Calculated properties

ordered Hf$_{0.25}$Ti$_{0.75}$Si in Pmmm / r2SCAN / formation energy -0.49 eV per atom
SnCdSe2 in P4/mmm, on the lattice of SnGeSe2 / PBEsol / DOS within ~0.2 eV of E$_F$ 0.202 states/eV per atom / ⟨v$_F$⟩ 7.345 10⁵ m/s
SnGe$_2$SiO$_8$ in P$\bar{4}$ / r2SCAN / formation energy -1.99 eV per atom
K$_2$LiAg$_3$V$_2$O$_8$ in P$\bar{4}$ / LC-ωPBE / calculated band-gap energy 8.53 eV
MnPt14Sn in P4/mmm / PBEsol / calculated band-gap energy 0.00 eV
Cs2AgAuTe2 in P-6m2 / LDA+SOC (remark: doubtful: the gap is so narrow that the bands may be crossed or inverted) / calculated minimum direct band gap 0.153 eV
Mg$_2$CoSn in P6$_3$/mmc, +1% biaxial strain in the (0001) plane / HSE06 / calculated band-gap energy 0.00 eV
Ca$_2$Ag$_2$GaSn$_3$ in Cm, at 0.5 GPa / SevenNet-l3i5 (machine-learned potential) / VRH shear modulus G 12.62 GPa / E$_{Hill}$ 34.99 GPa / Poisson's ratio (Voigt–Reuss–Hill average) 0.387 / longitudinal wave velocity of the polycrystalline aggregate 3.313 km/s / polycrystalline transverse sound velocity 1.425 km/s / θ$_D$ from elastic constants 165.9 K
HgZn$_3$Se$_3$Te in Imm2 / Stillinger-Weber (force field) / lowest zone-centre optic mode frequency (negative when imaginary) 54.93 1/cm
IrRh$_2$Co$_2$Cu$_3$ in Fmmm / PBEsol / calculated band-gap energy 0.00 eV
Ba$_2$BiTaO$_6$ in C2/m / MACE-MPA-0 (machine-learned potential) / total energy with respect to the Pmm2 structure -86.81 meV/atom
WVS3Se in P3m1, #156, P = 8 GPa / r2SCAN+D3(BJ)-ATM / net magnetic moment μ 0.14 Bohr magnetons per atom